First-principles data

Task: estimate the HSE06 on r²SCAN geometries result for C2/m β-Ga<sub>2</sub>O<sub>3</sub> with 8.33% Re-for-Ga substitution (3.2×10²¹ dopants per cm³) (neutral dopant in a periodic supercell, site coordinated by 6 O, undoped r2SCAN lattice parameters, without SOC) (remark: not checked against measurements).
Answer: share of the conduction band edge on Re 8.2 % and spin splitting of the conduction band edge (minority minus majority) 0.075 eV